Simulation summary

r2SCAN+D3(BJ) gives zirconium monotelluride (P4/nmm) (biaxially strained by +2.4% in the (001) plane, cell otherwise fixed) a calculated band gap of 0.00 eV.
BEEF-vdW predicts that LaOsGe<sub>3</sub> (I4mm) has a calculated band gap of 0.00 eV.
DFT-HSE06 gives TiNbZn<sub>4</sub> (F-43m) a calculated band gap of 0.00 eV.
DFT-HSE06 gives Ga4BAs5 (R3m) a calculated band gap of 0.63 eV.
r2SCAN+D4 predicts that AgBiO<sub>2</sub> (C2/m) has a calculated band gap of 1.74 eV.
vdW-DF3-opt1 gives HfTiGe2O8 (I-4) (at 8 GPa) a calculated band gap of 2.74 eV.
DD-PBE0 predicts that potassium azide (R-3m) has a calculated band gap of 7.79 eV.
DFT-PBEsol predicts that MgZnRh<sub>2</sub>N<sub>2</sub> (P4/mmm) has a calculated band gap of 0.00 eV.
r2SCAN+rVV10+SOC gives MgCd<sub>2</sub>Hg<sub>2</sub>Se<sub>5</sub> (I-4m2) (uniaxial strain ∥ [110]: -3.6%, transverse dimensions constant) a calculated band gap of 0.40 eV.
HISS gives Fe<sub>2</sub>Zn<sub>2</sub>OTe<sub>3</sub> (C222) (remark: doubtful: it relaxed to a cell whose proportions differ from the given one's by over 8%) a calculated band gap of 2.20 eV.
DFT-HSE06 gives Y2C3N6 (C2/m) a calculated band gap of 3.61 eV.
r2SCAN+SOC gives BaZnGe (P63/mmc) a calculated band gap of 0.00 eV.
DFT-HSE06 predicts that Nb<sub>3</sub>IrNi<sub>2</sub> (P4/mmm) has a calculated band gap of 0.00 eV.
DFT-HSE06 predicts that NaPS<sub>2</sub> (Cc) has a calculated band gap of 2.54 eV.
DFT (LDA) predicts that VSiC<sub>2</sub> (R3m) has a calculated band gap of 0.00 eV.
mTASK gives KNaAg<sub>2</sub>C<sub>4</sub>N<sub>4</sub> (P2/m) (pressure: 8 GPa) a calculated band gap of 2.88 eV.
DFT-PBEsol gives In<sub>2</sub>AlGaS<sub>6</sub> (P1) (keeping the In<sub>2</sub>AlGaSe<sub>6</sub> lattice) a calculated band gap of 1.58 eV.
DFT-HSE06 gives SrCuGa (P4/nmm) (on the lattice of SrRhGa) a calculated band gap of 0.00 eV.
DFT-r2SCAN gives SiGeN2O (P1) (-0.75% biaxial strain in the (001) plane) a calculated band gap of 4.19 eV.
DFT-HSE06 gives wurtzite magnesium selenide (P6<sub>3</sub>mc) a calculated band gap of 3.66 eV. Experimentally, MgSe (zinc blende, F-43m) has a band gap of 4.05 eV (300 K).
evGW@r2SCAN predicts that SrMg3SnN4 (Cm) (+2.25% biaxial strain in the (001) plane) has a calculated band gap of 2.45 eV.
optB88-vdW gives MgPt<sub>2</sub>In (I4/mmm) (+1.5% (001) biaxial strain) a calculated band gap of 0.00 eV.
DD-RSH-CAM gives Cd<sub>2</sub>Hg<sub>2</sub>ZnS<sub>5</sub> (R3m) (-1.5% (0001) biaxial strain) a calculated band gap of 1.44 eV.
DFT (LDA) predicts that TaVGa (Imma) has a calculated band gap of 0.00 eV.